r²SCAN gives H_i[0] in MnTi2O4 in I41/amd, tetragonal (periodic cell with 28 atoms) (remark: doubtful) a mean density of states in a window of roughly ±0.4 eV centred on EF of 0.371 states/eV per atom, a spin polarisation of the electronic states near the Fermi level of -4.81 %, a net spin magnetisation per cell of 20.86 Bohr magnetons and a largest local spin magnetic moment μ_spin of 4.373 Bohr magnetons. GAM gives a VNi2Ga(110) slab in P4/mmm, tetragonal (d_slab = 3.7 Å) a WF of 4.20 eV. HSE gives the (11-20) surface of CoAu3Al6 in P3m1 (8.5 Å film) a WF of 4.63 eV. HSEsol predicts that MgNb2Ir3 in P4/mmm, tetragonal has a mean density of states in a window of roughly ±0.4 eV centred on EF of 0.604 states/eV per atom. PET-OMAD-S (machine-learned potential) predicts that a neutral Ga-on-Sb antisite (next to 1 Al and 3 Ga) in Ga5Al3As6Sb2 in Pm (32-atom cell, from the pure elements) has an energy of formation of 1.39 eV. HSE predicts that a Ti3SnC(100) slab in P4/mbm, tetragonal (d_slab = 8.9 Å) has a calculated energy band gap of 0.00 eV. GGA-PBEsol gives a Sr2SbBr(11-20) slab in R-3m, rhombohedral (d_slab = 11.9 Å) a VBM depth below vacuum of 3.70 eV. PET-OMat-S (machine-learned potential) gives Mg2NiAg in Fm-3m, cubic a formation energy from the elements of -0.17 eV/atom.